Simulation summary

compound	symmetry	method	magnetic energy difference ΔE = E_other − E_FM (lowest-energy other order) [meV per magnetic atom]
BaFeSi2O6	P4/m	r²SCAN+U	-38
Ni2VO4F	I4_1/amd	r²SCAN+U	-16
FeNF3	I4_1md	r²SCAN+U	-85
VO2 (vanadium oxide)	Pca2_1	r²SCAN+U	20.2
Cs2Co2O5 (cesium cobalt oxide)	C2/m	r²SCAN+U	-466.2
NaCr5S8	P2/m	r2SCAN	-13
Co3NiPtCu	C2	r2SCAN	103
NiFeO(AsO4)	C2/c	r²SCAN+U	-58
CrP2O7	C2	r²SCAN+rVV10	11
MnFe2HfO6	R3	r²SCAN+U	-158
CrF3 (chromium fluoride)	Fddd	r²SCAN+U	-21.8
LiFeF4 (lithium iron fluoride)	Cmmm	r²SCAN+U	-4.9
MnCrVS3	Cc	r2SCAN	-178
NbVCl4F2	C2/m	r²SCAN+U	-24
Ba5Mo2Tc2O15	P-3m1	r²SCAN+U	-234
SrCaFe2O4 (strontium calcium iron oxide)	P4/mmm	r²SCAN+U+rVV10	-132